{"compound": "WCo3", "space_group": "P4/mmm", "method": "LDA", "density of states within about 0.2 eV of the Fermi energy [states/eV per atom]": 1.106, "spin polarization ratio near the Fermi energy [%]": -34.94, "maximum local spin moment [μ_B]": 1.606}
{"compound": "monoclinic SrSb2", "space_group": "P21/m, No. 11", "method": "HSE06", "remark": "doubtful: it includes the strain energy of another functional's geometry", "formation enthalpy [eV atom⁻¹]": -0.74}
{"compound": "trigonal Pb5SnS5Te", "space_group": "P3m1, No. 156", "system": "-1.5% (0001) biaxial strain", "method": "r2SCAN+rVV10", "V/N [Å³ per atom]": 27.8}
{"compound": "orthorhombic Co5Al6", "space_group": "Immm, No. 71", "method": "BEEF-vdW", "V/N [Å³ per atom]": 12.5}
{"compound": "TaNb6Co6", "space_group": "R-3m", "system": "+1.5% biaxial strain in the (10-10) plane", "method": "r2SCAN", "V/N [Å³ per atom]": 14.4}
{"compound": "tetragonal MgTaCo4Ga2", "space_group": "P4/mmm, No. 123", "system": "uniaxial strain ε = +2.25% along [110]", "method": "r2SCAN", "net magnetization [μB/atom]": 0.20}
{"compound": "AuCu2Li", "space_group": "I-4m2", "system": "+1.6% biaxial strain in the (110) plane", "method": "vdW-DF3-opt1", "V/N [Å³ per atom]": 13.3}
{"compound": "triclinic CdGaAlSe2TeS", "space_group": "P1, No. 1", "system": "in the unit cell of MgGaAlSe2TeS", "method": "HSE06", "calculated bandgap [eV]": 2.44}